Simulation summary

amorphous SiO2 with 4.1 OH per nm², reaction OH* + MeSO3H → O3SMe* + H2O (MeSO3H = methanesulfonic acid), 1.45 nm² cell, gas at 10 Pa / transition-state theory on rev-vdW-DF2//r2SCAN+rVV10 (remark: not checked against measurements; one patch of a glass that a learned potential made; the slab has a lower form) / Ea for desorption of the gaseous product (Arrhenius, 250 °C) 0.23 eV / base-10 logarithm of the product desorption rate constant in s⁻¹ at 250 °C 12.8
a-TiO2 (4.1 OH/nm²), reaction O-H* + HfCl4 → O-HfCl3* + HCl at a full inhibitor layer of 3-hexyne (bound by hexyne + H* → C6H11*; 2.7 per nm²), A = 1.46 nm², P = 10 Pa / transition-state theory on r2SCAN+rVV10 (remark: not checked against measurements; one patch of a glass that a learned potential made; the rate leaves out the wait in a deeper state, so may be far too fast; the separated products may be too high; with estimated vibrations) / Ea for desorption of the gaseous product (Arrhenius, 250 °C) 0.57 eV / log10 A (s⁻¹) for desorption of the gaseous product at 250 °C 15.8 / base-10 logarithm of the product desorption rate constant in s⁻¹ at 250 °C 10.3